DFT-HSE06 run on interstitial-type H defect near the boundary of non-crystalline HfO2 on non-crystalline In2O3, 3.2 Å into the amorphous In2O3 from interface 1, bonded to 1 O at charge +1, bonded to 1 In at charge -1 (remark: one site in one model) finished: net spin magnetic moment in charge state 0 = 1 μB, nearest-neighbour distance of the H atom (H–In), q = 0 = 1.874 angstrom, atomic charge of H in the intrinsic atomic orbital basis, charge state 0 = -0.21 e, maximum Hirshfeld spin moment on a single atom (O), charge state 0 = 0.59 μB